We ran r2SCAN+rVV10 fit to orders, mean field on CrWF₆ (R3̄) and found that its mean-field Curie temperature from energy mapping is 167 K. We ran r2SCAN+U+rVV10 fit to orders, mean field on VO₂(M1) (P2₁/c) and found that its mean-field Curie temperature from energy mapping is 107 K. We ran r2SCAN+U fit to orders, mean field on Ni₂Mn₃F₁₀ (C2/m) (transition: Curie) and found that its mean-field Curie temperature from energy mapping is 108 K. When La₂NiCrO₆ (P2₁/c) is calculated with r2SCAN+U fit to orders, mean field, the mean-field Curie temperature from energy mapping is 120 K. We ran r2SCAN+rVV10 fit to orders, mean field on Mn(CN)₂ (P4̄3m) (transition: Curie) and found that its mean-field Curie temperature from energy mapping is 422 K. We ran r2SCAN+U fit to orders on spinel MnFe₂O₄ (Fd3̄m) (transition: Curie) and found that its mean-field Curie temperature from energy mapping is 716 K, its Weiss temperature θ from a fit to spin-configuration energies is -814 K, its spin-wave bandwidth (total-energy mapping method) is 100 meV and its spin-wave stiffness constant from a fit to the energies of magnetic configurations is 370 meV Å². Experiment gives it a Curie-Weiss temperature of 580 K (spinel, polycrystal, magnetic susceptibility). When Co2Mn3O8 (Pmn21) (transition: Curie) is calculated with r2SCAN+U fit to orders, the mean-field Curie temperature from energy mapping is 240 K, the Weiss temperature θ from a fit to spin-configuration energies is -141 K, the spin-wave bandwidth (total-energy mapping method) is 58 meV and the spin-wave stiffness constant from a fit to the energies of magnetic configurations is 140 meV Å². We ran r2SCAN+U+rVV10 fit to orders on K₃Fe₄Cl₁₂ (P1) (transition: Curie) and found that its mean-field Curie temperature from energy mapping is 342 K. We ran r2SCAN+U fit to orders, mean field on Cr₂VWO₈ (C2/m) (transition: Curie) and found that its mean-field Curie temperature from energy mapping is 149 K. We ran r2SCAN+U fit to orders, mean field on Fe₂F₅ (C2) (transition: Curie) and found that its mean-field Curie temperature from energy mapping is 159 K. We ran r2SCAN+U+rVV10 fit to orders on perovskite YTiO3 (Pnma) (transition: Curie) and found that its mean-field Curie temperature from energy mapping is 77 K, its Weiss temperature θ from a fit to spin-configuration energies is 77 K, its spin-wave bandwidth (total-energy mapping method) is 76 meV and its spin-wave stiffness constant from a fit to the energies of magnetic configurations is 99 meV Å². Experiment gives YTiO3 (Pnma) a Curie-Weiss temperature of 33 K (magnetic susceptibility). When KNiCrF6 (F-43m) is calculated with r2SCAN+U+rVV10 fit to orders, mean field, the mean-field Curie temperature from energy mapping is 145 K.